Computed values

3R-tantalum disulphide by r²SCAN+D3(BJ) → density of states within about 0.2 eV of the Fermi level 0.747 states/eV per atom, mean Fermi velocity 2.695 10⁵ m/s
Zr3Se2 in I4/mmm by rVV10 → density of states within about 0.2 eV of the Fermi level 0.408 states/eV per atom, shear modulus (Hill average) 43.29 GPa, Young's modulus (Hill average) 105.6 GPa, elastic constant C11 166.1 GPa, elastic constant C12 91.80 GPa, elastic constant C13 29.91 GPa
NbMoSi (niobium molybdenum silicide) in Pnma by DFT-r2SCAN → density 7.750 g/cm³, mean distance to the nearest neighbour 2.525 Å, lattice constant a 6.783 Å, lattice constant b 3.398 Å, lattice constant c 8.066 Å, mean distance from the Nb site to its 9 nearest neighbours 2.820 Å
Hg2Pb3S4Te in Imm2 by TPSS → calculated smallest direct gap 1.012 eV
Mn3Co4Sn2 intermetallic in P-3m1 by DFT-HSE06 → calculated band gap 0.00 eV
In8Al2P8BiSb in Pm, +1% (010) biaxial strain by PET-OMat-S (machine-learned potential) → energy relative to the unstrained cell 1.968 meV/atom, mean in-plane stress, positive in tension 1.098 GPa
ZnCa2SO6 in R-3 by mTASK → calculated band gap 3.62 eV
C26H17F2NO4 in P-1 by SevenNet-0+D3(BJ) (machine-learned potential) (remark: doubtful: the cell isn't fully relaxed) → lowest optical phonon at the zone centre (negative if imaginary) 32.78 cm⁻¹
MgPt4PdSb (magnesium platinum palladium antimonide) in P4/mmm, -1.5% (001) biaxial strain by HSEsol → density of states within about 0.2 eV of the Fermi level 0.248 states/eV per atom
Mg3MnO4 (magnesium manganese oxide) in Cmmm by DFT-HSE06 (remark: not the ground state) → calculated band gap 3.48 eV
BaMg2Si2O7 in C2/c, +3% biaxial strain in the (001) plane by DFT-r2SCAN → calculated band gap 5.13 eV
Ba2LaRuO6 (barium lanthanum ruthenium oxide) in R-3 by vdW-DF-cx (remark: doubtful: the gap is so narrow that the bands may be crossed or inverted) → calculated band gap 0.05 eV
Mo2TaHfZr4C8 in C2/m, -2% (001) biaxial strain by BEEF-vdW → density of states within about 0.4 eV of the Fermi level 0.333 states/eV per atom
KHgCl3 (potassium mercury chloride) in Pm-3m by vdW-DF3-opt2 → volume 29.1 Å³ per atom
UGeO4 in I4_1/amd by PBEsol+U → net magnetic moment 0.33 μB per atom
TiNiAl2 intermetallic in P4/mmm by DFT (LDA) → formation energy -0.59 eV per atom